First-principles data

According to DFT-PBEsol, Cs2SbOF5 [I4mm] has a formation energy from the elements of -2.46 eV/atom. At the DFT-HSE06 level, ordered MgSn0.5Si0.5As2 [I-4, No. 82] shows a bulk modulus B of 60 GPa. According to DFT-PBEsol, ordered Ba1.5Sr0.5Bi2O5 [Pmc21, No. 26] has a harmonic average of the effective mass of holes over crystal directions of 1.627 m₀ and a formation energy referenced to the Pnma phases of Sr2Bi2O5 and Ba2Bi2O5 of 4.238 meV/atom. According to WC, the (100) facet of AgBaTe3V [P21/m, No. 11] (7.8 Å film) has a net spin moment of 0.34 μB/atom. At the HISS level, the (100) surface of Mg2AgGaSe4 [I-42m] (14.9 Å film) shows a computed Eg of 2.22 eV. At the DFT-HSE06 level, the (100) facet of As5ScY4 [I4/m, No. 87] (9.0 Å film) shows a computed Eg of 0.38 eV. According to AM05, the (010) facet of C2OZr3 [C2/m, No. 12] (9.8 Å film) has a work function Φ of 2.36 eV. According to DFT-HSE06, BiCuSr [R3m, No. 160] has a computed Eg of 0.00 eV.